Task: estimate the r2SCAN result for CaYHfB6 [P6mm].
Answer: shear modulus 163.4 GPa and Young's modulus 373 GPa

Q: What does r2SCAN give for B1 Re3 Si2 Ta3 [P-62m]?
A: The shear modulus is 160.7 GPa and the Young's modulus is 408 GPa.

Q: What does r2SCAN give for Nb1 Sn2 [Fddd]?
A: The shear modulus is 49 GPa and the Young's modulus is 127 GPa.

Q: What does r2SCAN give for C3 Ni1 Th2 [Immm]?
A: The shear modulus is 64 GPa and the Young's modulus is 170 GPa.

Task: estimate the PBE result for N2 Ta1 Ti1 [P6$_{3}$/mmc].
Answer: shear modulus 169.6 GPa and Young's modulus 429 GPa

Q: What does r2SCAN give for Pd1 Si1 V1 [Pnma]?
A: The shear modulus is 86 GPa and the Young's modulus is 219 GPa.

Task: estimate the r2SCAN result for Au1 Br1 Ce2 N2 [P4/nmm].
Answer: shear modulus 26 GPa and Young's modulus 64 GPa

Q: What does r2SCAN+U give for rutile NiF$_{2}$?
A: The shear modulus is 44 GPa and the Young's modulus is 118 GPa.
As measured, NiF2 (P42/mnm) has a shear modulus of 45.9 GPa.

Q: What does r2SCAN give for W2ReCo [Cmcm]?
A: The shear modulus is 86 GPa and the Young's modulus is 232 GPa.

Q: What does PBE give for F6 Ga1 In2 Na1 [Fm-3m]?
A: The shear modulus is 11.2 GPa and the Young's modulus is 31 GPa.

Q: What does r2SCAN+rVV10 give for K3 Se4 V1 [Pnma]?
A: The shear modulus is 9 GPa and the Young's modulus is 24 GPa.

Task: estimate the r2SCAN result for Al1 Be2 O6 Sb1 [C2].
Answer: shear modulus 118.9 GPa and Young's modulus 293 GPa